Within DFT-r2SCAN, Ru3Pt2Ni (P3m1) is found to have a volume per atom of 13.7 Å³ per atom.
SrAlO3 (Pm-3m) was studied in SCAN, where its volume per atom equals 10.9 Å³ per atom.